{"formula": "a-InGaZnO₄ at a low density of 4.75 g/cm³", "case": "Zn atom (bonded to 4 O at 1.89 to 1.96 Å), defect-free, quenched sample 8", "xc": "r²SCAN with semicore states", "remark": "such values missed their lab check; a learned potential made the glass", "quadrupole coupling C_Q of ⁶⁷Zn [MHz]": 14.2}